Calculated properties

We ran rev-vdW-DF2//r2SCAN+rVV10 on the reaction GaCl3 → GaCl2* + Cl* at a full inhibitor layer of butanethiol (bound by BuSH → C4H9S* + ½ H2; 5.6 per nm²) on clean (100) surface of TiN (lateral cell area: 1.78 nm²) (remark: not checked against measurements; other bonds change too; the inhibitors move aside, over an unknown barrier; the reference layer relaxed to a lower form) and found that its energy of the adsorbed products relative to the separated reactants is 0.78 eV. When HfCl4 adsorbed on a full inhibitor layer of hexafluoroacetylacetone (enol) (bound by Hhfac + OH* → C5HO2F6* + H2O; 2.5 per nm²), less one molecule per cell, on a-HfO2 (6.7 OH/nm²) (lateral cell area: 1.19 nm²) is calculated with transition-state theory on optB88-vdW//r2SCAN+rVV10 (remark: not checked against measurements; one patch of a glass that a learned potential made; the reference layer relaxed to a lower form; with estimated vibrations), the activation energy of non-dissociative desorption at 250 °C (Arrhenius) is 1.39 eV, the base-10 logarithm of the rate constant for desorption of the intact molecule in s⁻¹ at 150 °C is 0.5, the base-10 logarithm of the rate constant for desorption of the intact molecule in s⁻¹ at 250 °C is 3.7 and the base-10 logarithm of the rate constant for desorption of the intact molecule in s⁻¹ at 350 °C is 5.9. When the reaction Cl* + Hf(MeCp)2Me(OMe) → OMe* + Hf(MeCp)2MeCl (Hf(MeCp)2Me(OMe) = methoxo(methyl)bis(methylcyclopentadienyl)hafnium) on α-cristobalite SiO2(101) surface with 4.9 Cl atoms per nm² (supercell area 1.63 nm², p_gas = 10 Pa) is calculated with transition-state theory on ωB97M-V//r2SCAN+rVV10 (remark: r2SCAN+rVV10 missed its lab check on sticking probabilities; a higher saddle may lie on the way; an unconfirmed saddle; from a constrained structure, not a true saddle), the log10(net TOF / s⁻¹) at 150 °C, without competing reactions is -5.8, the log10(net TOF / s⁻¹) at 250 °C, without competing reactions is -5.5, the log10(net TOF / s⁻¹) at 350 °C, without competing reactions is -5.3 and the log10(net TOF / s⁻¹) at 450 °C, without competing reactions is -5.1.